compound & case & method & remark & ¹¹⁵In quadrupolar coupling constant C_Q [MHz] \\
\hline
amorphous InGaZnO4 of low density (5.53 g/cm³) & In atom (bonded to 5 O; 2.62 Å from the defect) at interstitial H (charge +1; as a hydroxyl; nearest metals In at 2.6 Å, In at 2.6 Å, Ga at 2.8 Å, Zn at 3.1 Å and In at 3.1 Å) & HSE06 on r2SCAN geometries & such values missed their lab check, which had only other elements; a learned potential made the glass; includes a lasting rearrangement of the glass & 300 \\